{"formula": "TlAl3V4O16", "sg": "R-3", "xc": "r²SCAN+rVV10", "shear modulus [GPa]": 25, "Young's modulus [GPa]": 66}
{"formula": "WMo2Ni3Pd3", "sg": "Pmmn", "case": "(310) surface, no spin", "xc": "DFT-r2SCAN", "work function [eV]": 4.94}
{"formula": "3R-AgInO2", "xc": "DFT-HSE06", "calculated band gap [eV]": 1.62, "experiment": "band gap = 1.92 eV (α, delafossite)"}
{"formula": "ordered Ge0.5Si0.5O2", "sg": "C2221", "xc": "DFT-PBEsol", "net moment [μB/atom]": 0.00}
{"formula": "Ba3FeSi2O8", "sg": "C2/m", "xc": "DFT-r2SCAN", "bulk modulus [GPa]": 98}
{"formula": "Ti4MnCu3Cd2", "sg": "P4mm", "xc": "DFT-r2SCAN", "volume [Å³/atom]": 15.2}
{"formula": "Ca3LaAs3", "sg": "R3c", "xc": "r²SCAN+rVV10", "volume [Å³/atom]": 26.1}
{"formula": "Sr3Lu2Si3O12", "sg": "Ia-3d", "case": "(100) surface", "xc": "r²SCAN+rVV10", "remark": "may be polar", "surface energy [J/m2]": 1.81}
{"formula": "Hf16Ni31CdAl16", "sg": "I-43m", "xc": "DFT-PBEsol", "density [g/cm³]": 9.81, "energy above competing phases [meV/atom]": 34, "states at Fermi level [per eV per atom]": 0.73}
{"formula": "Y5ON4", "sg": "I4/m", "xc": "DFT-r2SCAN", "surface energy of the lowest termination of the easiest face [J/m²]": 1.17, "work function of the lowest termination of the easiest face [eV]": 2.25}
{"formula": "Pd9Zn9Si2", "sg": "P2/m", "xc": "DFT-r2SCAN", "bulk modulus [GPa]": 144}
{"formula": "TaAgAl", "sg": "P2/m", "case": "(001) surface", "xc": "RPBE", "adsorption energy of O by RPBE [eV]": 2.20}
{"formula": "BaSc15S16", "sg": "R-3m", "case": "no spin", "xc": "DFT-r2SCAN", "energy of formation [eV/atom]": -2.11}
{"formula": "Mg4ZnO5", "sg": "C2/m", "xc": "r²SCAN+rVV10", "shear modulus [GPa]": 122, "Young's modulus [GPa]": 297}
{"formula": "NaMg6Hf6VB28", "sg": "P6/m", "xc": "DFT-r2SCAN", "largest atomic moment [μB]": 0.80, "magnetisation [T]": 0.00, "size of the spin polarisation at Fermi level [%]": 0.00, "lead of parallel spins over the best other order [meV per magnetic atom]": -8.2}
{"formula": "Sb2OSe2", "sg": "C2/m", "xc": "r²SCAN+D4", "net moment [μB/atom]": 0.00}
{"formula": "CaThBi2", "sg": "P4/mmm", "case": "(110) surface", "xc": "DFT-r2SCAN", "surface energy [J/m2]": 0.48}
{"formula": "Sr2(AsO4)Cl", "sg": "P21/c", "xc": "HSE06 with spin-orbit coupling where it matters, at 300 K", "density-of-states mass of the electrons in HSE06 [mₑ]": 0.46}
{"formula": "Hf2PdC", "sg": "Cmcm", "xc": "DFT-PBEsol", "energy of formation [eV/atom]": -0.80}
{"formula": "Tl2OsO5", "sg": "P63/m", "xc": "DFT-PBEsol", "shear modulus [GPa]": 11, "Young's modulus [GPa]": 28}
{"formula": "Mg2RhAuSb2", "sg": "I-42d", "case": "(110) surface", "xc": "DFT-r2SCAN", "remark": "on (110), nearest to Rh", "barrier to splitting gaseous H2 in r2SCAN [eV]": 0.07}
{"formula": "ordered CuGa0.75Al0.25Te2", "sg": "C2", "xc": "r²SCAN+rVV10", "volume [Å³/atom]": 26.9}
{"formula": "GaHfSe3", "sg": "R-3", "xc": "r²SCAN+D4", "bulk modulus [GPa]": 33}
{"formula": "Bi2O3", "sg": "Fd-3m", "case": "ion: O, by: vacancy, charge: -2, directions: 1", "xc": "a search for hops corrected in HSE06 (with a learned potential, which alone relaxed some or all structures)", "migration barrier for O²⁻ by vacancies along the easiest path, by HSE06 [eV]": 0.29}